| compound | system | method | result |
|---|---|---|---|
| monoclinic (P21/c) ZrO2 with Ca on 3.12% of the cation sites and compensating vacancies on 1.56% of the O sites | clamped to the polar phase's (111) plane at +2% biaxial strain, in its own lowest orientation, one quasi-random Zr31CaO63 cell | r²SCAN+rVV10 | mean Born effective charge of Ca 2.60 e; mean Born effective charge of Zr 5.29 e; mean Born effective charge of O -2.64 e |
| polar Pca2₁ Hf0.5Zr0.5O2 containing Ca on 3.12% of cation sites together with compensating O-site vacancies on 1.56% of O sites | (001) film, biaxial strain ε = +2%, one quasi-random cation arrangement in a Zr16Hf15CaO63 cell | r²SCAN+rVV10 | mean Born effective charge of Ca 2.53 e; mean Born effective charge of Hf 5.21 e; mean Born effective charge of Zr 5.29 e; mean Born effective charge of O -2.63 e |